Within HSE06 on r2SCAN geometries, an H atom (neighbours In at 1.78 Å (which has 4 O), In at 2.25 Å (5 O); nearest O at 2.52 and 2.58 Å) at an O vacancy holding one H (charge +1; as H on metal; the missing O was bonded to 4 In; nearest metals In at 1.8 Å, In at 2.6 Å, In at 2.6 Å, In at 3.6 Å and In at 3.6 Å) in amorphous In2O3 (remark: such values missed their lab check, which had only other elements; a learned potential made the glass; includes a lasting rearrangement of the glass) is found to have a quadrupole coupling C_Q of ²H of 0.047 MHz and a field-gradient asymmetry η of 0.38.